{"formula": "Cd₂HgS₂Te(100)", "sg": "Imm2, No. 44", "case": "12.9 Å thick film", "xc": "DFT (PBEsol)", "ionization potential [eV]": 5.5}